Computed values

GW (G₀W₀@PBE) gives hafnium germanate in I-4m2 (at 6 GPa) a computed E<sub>gap</sub> of 5.1 eV.

As measured, SnS2 (P-3m1) has a band gap of 2.3 eV (hexagonal). r²SCAN+SOC gives berndtite (tin(IV) sulfide) in P-3m1 a computed E<sub>gap</sub> of 1.5 eV.